Simulation summary

Calculations on sodium indium gallium telluride (Na2InGaTe4) (space group I-4) (at p = 8 GPa) with HSEsol yield a calculated E_g (direct) of 0.879 eV. With PET-OMat-S+D3(BJ) (machine-learned potential), we obtain for InSiTe2S (space group C2) (at p = 1 GPa) (remark: without LO-TO splitting) a highest-frequency Γ mode without LO–TO splitting of 538 cm^-1. With r²SCAN+D3(BJ), we obtain for the Li-Cu compound Li2Cu (space group I4/mmm) a D(E) averaged from about 0.2 eV below to about 0.2 eV above E_F of 0.345 states/eV per atom and an average Fermi velocity of 7.462 10⁵ m/s. Calculations on sodium scandium sulfide (NaScS2) (space group R3m) with PET-MAD-S 1.6 (machine-learned potential) yield a C44 of 17.10 GPa, a Hill-averaged Poisson ratio of 0.262, an isotropic aggregate V_P of 5.892 km s⁻¹, a transverse elastic wave velocity in the polycrystal of 3.348 km s⁻¹ and a θ_D from elastic constants of 405.0 K.